Simulation summary

[PBEsol ΔSCF on r²SCAN geometries] monoclinic ZrO₂, complex formed by a germanium-on-zirconium substitution and an oxygen monovacancy (GeZr–VO), charge +2, on the O site with 3 Zr at 2.05 to 2.16 Å, atom: Zr with 6 O at 2.03 to 2.24 Å, 2.2 Å from the defect (remark: such values missed their lab check, which had only other elements): Zr 3d core-level binding energy shift from the defect-free crystal = 0.58 eV
[PBEsol ΔSCF on r²SCAN geometries] alpha-quartz SiO2 [P3221], Zr on Si's site next to interstitial F, charge -1, atom: Zr with 4 O at 1.97 to 2.02 Å and 1 F at 2.01 Å, part of the defect (remark: such values missed their lab check, which had only other elements): Zr 3d XPS chemical shift vs. Zr on the Si site (q = 0) = -1.28 eV
[PBEsol ΔSCF on HSE06 geometries] non-crystalline ZrO₂ layer over a non-crystalline Al₂O₃ underlayer, Zr atom (bonded to 6 O at 1.98 to 2.23 Å; 2.8 Å from the defect's centre; 1.1 Å into the amorphous ZrO2 from the interface) at interstitial H (charge +1; at the interface) in a stack (remark: atoms' shifts narrowly missed their lab check; one small model of the interface): ΔE_B(Zr 3d) referenced to the average line position inside the a-ZrO₂ layer without the defect = 0.45 eV, Zr 3d initial-state shift with respect to the average binding energy in the interior of the amorphous ZrO₂ without the defect = 0.33 eV, screening contribution to the Zr 3d binding-energy shift with respect to the average inside the a-ZrO₂ without the defect = 0.12 eV
[HSE06 ΔSCF] o-Hf₀.₅Zr₀.₅O₂(100)/a-SiO₂ heterostructure, Zr atom (bonded to 6 O at 2.01 to 2.36 Å; 2.2 Å from the defect's centre; 3.7 Å into the orthorhombic Hf0.5Zr0.5O2 from the interface) at an O vacancy (charge 0; 1.8 Å into the orthorhombic Hf0.5Zr0.5O2 from the interface) in a stack (remark: atoms' shifts narrowly missed their lab check; one small model of the interface; the alloy is an ordered stand-in): change in the same atom's Zr 3d binding energy on introducing the defect = -1.07 eV